Computed values

We ran r2SCAN+rVV10 on an inhibitor layer of isopropanol (bound by iPrOH → C3H7O* + H*, opening a bond of the surface) on amorphous SiO2 with 4.1 OH per nm² (1.45 nm² cell) (remark: this method missed its lab check on layers' densities and losses; one more molecule would fit; one patch of a glass that a learned potential made; sensitive to the site; the slab has a lower form; this layer may not form) and found that its saturation coverage, until sites run out or further molecules gain over 0.7 eV less than the first is 1.4 molecules per nm².
When a Si atom (bonded to 3 H and Si; one of 4 alike) of gaseous neopentasilane (Si5H12) (isolated molecule) is calculated with r2SCAN+rVV10, the silicon–hydrogen bond length is 1.49 Å and the silicon–silicon bond length is 2.34 Å.